Computed values

Within r2SCAN, tetragonal CuAgZnSiS4 (space group I-4, tetragonal) is found to have a Cu2ZnSiS4–Ag2ZnSiS4 mixing energy (I-4 endmembers as reference) of 0.426 meV atom⁻¹.